Computed values

[HSE06-D3(BJ)//r2SCAN+rVV10] amorphous SiO2 surface with an OH density of 4.1 nm⁻², reaction O-H* + AlMe2(OiPr) → O-AlMe(OiPr)* + CH4 (AlMe2(OiPr) = isopropoxodimethylaluminium) at a full inhibitor layer of acetic acid (bound by AcOH + OH* → C2H3O2* + H2O; 3.4 per nm²), lateral cell area: 1.45 nm² (remark: not checked against measurements; one patch of a glass that a learned potential made; the slab has a lower form): reaction energy from the separated reactants to the adsorbed products = -2.52 eV
[r2SCAN+rVV10//rev-vdW-DF2] reaction Ni(dmap)* + O* → Ni(CH3N(CH2)CH2CH(CH3)O)* + OH* on Ni(111), dmap: 1-dimethylamino-2-propoxide (remark: this method puts whole depositions too far uphill): ΔrE for separately adsorbed species = 0.10 eV